MgLaPt2Al2 (P-3m1, no. 164) was studied in SevenNet-l3i5 (machine-learned potential), where its B0 equals 89 GPa.